the gas-phase proton-transfer reaction TiCl4 + CH3CH2OH → Ti(CH3CH2O)Cl3 + HCl was studied in CCSD(T)//ωB97X-D3(BJ) (remark: the same calculation in ωB97M-V missed its lab check on transition metals' reaction enthalpies), where its reaction enthalpy at 298 K equals -24.5 kJ/mol. A Br atom (bonded to Ti, and to Rh of the surface) of intact adsorbed TiBr4 on clean Rh(111) (surface coverage 1.01 nm⁻²) was studied in RPBE ΔSCF on r2SCAN+rVV10 geometries (remark: not checked against measurements; partly dissociated, with a bond stretched by over 18%), where its core-level Br 3d5/2 binding-energy shift (relative to Br bonded to Ti in gaseous TiBr4, after adding the adsorbate-free surface's work function) equals -2.12 eV. Within PBEsol ΔSCF on r2SCAN+rVV10 geometries, a Mo atom (bonded to 2 O and 2 Cl, and to F of the surface) of intact adsorbed MoO2Cl2 on AlN(0001), with three F for every four top Al atoms (coverage 1.00 per nm²) (remark: not checked against measurements; the slab has an unscreened polarization field; a bond of the surface opens; less sure, as electrons probably drifted into a level that the hole pulls down; less sure for a transition metal in a compound) is found to have a core-level Mo 3d5/2 binding-energy shift (relative to Mo bonded to 2 O and 2 Cl in gaseous MoO2Cl2) of 0.13 eV. Within BEEF-vdW on rev-vdW-DF2 geometries, an ordered monolayer of the alcohol C8H18O (R-OH → RO* + H*, R = octyl, H* on a surface anion) on bare tetragonal SrTiO3(001), SrO-ended (3.3 molecules/nm², 1 per cell) (remark: this kind of calculation missed its lab check; such changes were mostly too negative) is found to have a change in work function on coating (the step in the vacuum level, with no band bending) of 1.43 eV. N at an interstitial site (N_i) in MgO (charge state -1) was studied in HSE06 (partly with r2SCAN force constants) + T-matrix (remark: not checked against measurements; the defect's scattering is probably a little low; a charged defect's resonance can depend on the cell's size), where its lowest resonant phonon-scattering frequency (sharp or broad, from the scattering phase shifts) equals 5.3 THz. Within harmonic transition-state theory on r2SCAN+rVV10//rev-vdW-DF2, the decomposition of Si3H8* to SiH3SiH2SiH2* + H* over silicon-terminated tetragonal MoSi2(112) with preadsorbed iodine (5.6 atoms/nm²) (surface cell area 1.24 nm²) (remark: the same calculation in rev-vdW-DF2 missed its lab check on clean surfaces' barriers; the barrier may be far too high, as the path may not begin at the reactant's lowest pose; the surface itself rearranges; the layer rearranges into a higher form than its reference, and a lower one may exist; the search may have missed a lower arrangement of the layer) is found to have a log10 of the reaction probability per collision from the gas (300 °C, if the layer doesn't block it) of -10.6. A N–N defect pair (N_O–N_O) in rutile GeO2 (space group P42/mnm, #136) (charge +1, spin 1/2, about C1 symmetry, nucleus: Ge with 4 O at 1.78 to 1.91 Å and 2 N at 1.92 Å, 1.92 Å from the atom with the most spin) was studied in HSE (remark: this charge is never the stable one), where its quadrupole coupling eQVzz/h of ⁷³Ge equals -28.6 MHz, its field-gradient asymmetry η equals 0.54, its net spin on the atom (in its Voronoi cell) equals 0.002 electrons, its net s spin on the atom (in its PAW sphere) equals -0.005 electrons, its net p spin on the atom (in its PAW sphere) equals -0.002 electrons and its net d spin on the atom (in its PAW sphere) equals 0.006 electrons. As on Si's site next to interstitial H in 4H-SiC (space group P63mc) (on the quasi-cubic site of Si, net spin 1 μB at charge +1 and 0 μB at charge 0, in a metastable form at charge +1) was studied in DD-r2SCAN (remark: one charge is never the lowest (negative U)), where its transition level above valence band (+1/0) equals 0.78 eV and its transition level below conduction band (+1/0) equals 2.73 eV. the post-reactive complex in the gas-phase reaction of Hf(CH3O)4 with CH3SH to give Hf(CH3O)3(CH3S) and CH3OH (S = 0) was studied in ωB97X-D3(BJ), where its entropy at 298 K and 1 bar relative to the separated reactants equals -156.9 J/(mol K) and its total Hirshfeld charge on the first reactant's atoms equals 0.05 e. Within HSE06 on r2SCAN+rVV10 geometries, B1-phase AlN with B occupying 4.17% and Lu occupying 4.17% of cation sites (zero stress, one Al44B2Lu2N48 special quasirandom structure (SQS)) (remark: this method missed its lab check) is found to have a computed band gap (counting any defect levels) of 4.6 eV. Within rev-vdW-DF2, the reaction Pt(CH2CHCH2)2* → Pt(CH2CHCH2)* + CH2CHCH2* on Si-terminated PtSi(011) (axes b < a < c) precovered with 17.7 Pt per nm² (surface cell area 1.58 nm²) (remark: the surface itself rearranges) is found to have a Pt-C distance in the transition state (breaking bond) of 2.55 Å, a magnitude of the transition state's imaginary frequency (rigid slab) of 71 cm-1, a net Bader charge on the adsorbate in the transition state of 0.12 e and a zero-point correction to the forward barrier of -0.03 eV. Within LAK on r2SCAN geometries, an O atom (bonded to 1 In and 3 Ga; to 3 Ga without the defect; 2.55 Å from the defect) at an O vacancy (charge 0; the missing O was bonded to 1 In and 2 Ga; nearest metals Ga at 1.6 Å, In at 1.7 Å, Ga at 1.9 Å, Ga at 3.0 Å and Ga at 3.4 Å) in amorphous indium gallium oxide with an atomic In:Ga ratio of 1:2 (remark: such values missed their lab check; a learned potential made the glass) is found to have a quadrupole coupling C_Q of ¹⁷O of 4.60 MHz. Hf at the coincidence interface of Mo(110) with Al-terminated α-Al2O3(0001) (one solute atom per 0.77 nm², matched at 11:4 surface cells, rotated by 7.1°, Al2O3 strained by 2.4% and -3.9%) was studied in GGA-PBEsol (remark: the same calculation in r2SCAN missed its lab check; an idealized interface, with no sites tried inside the Al2O3; the cell's two interfaces act on each other across the thin layer), where its Rice-Wang change in the work of separation per solute atom (negative if embrittling) (solute on the Mo fracture surface) equals 0.92 eV. Within r2SCAN on HSE06 geometries, Nb on Hf's site next to Sn on Hf's site in monoclinic HfO2 (space group P21/c) (charge -2, spin 1/2, about C1 symmetry, nucleus: Hf with 7 O at 2.04 to 2.25 Å, 3.54 Å from the atom with the most spin) is found to have a net spin on the atom (in its Voronoi cell) of 0.003 electrons. An In atom (bonded to 4 O at 2.03 to 2.12 Å; 3.4 Å from the defect's centre; 5.6 Å into the amorphous InGaZnO4 from the other interface) at an O vacancy (charge +2; 6.3 Å into the amorphous InGaZnO4 from the interface) in a stack of a-HfO2 on a-InGaZnO4 was studied in HSE (remark: one small model of the interface; includes a wider rearrangement of the stack; atoms move off their sites), where its intrinsic-atomic-orbital (IAO) charge of In (ground state) equals 1.20 e. An O atom (bonded to 2 In and 2 Zn; 3.59 Å from the defect) at an O vacancy holding one H (charge -1; as H on metal; the missing O was bonded to 2 In and 2 Zn; nearest metals In at 1.9 Å, Zn at 2.1 Å, Zn at 2.1 Å, In at 2.2 Å and Zn at 3.5 Å) in amorphous indium zinc oxide with an atomic In:Zn ratio of 1:2 was studied in LAK on r2SCAN geometries (remark: such values missed their lab check; a learned potential made the glass; it may ionize in a larger cell; metals trap two of the electrons, and in HSE06 such forms are almost never as stable as charge +1), where its quadrupole coupling C_Q of ¹⁷O equals 1.45 MHz.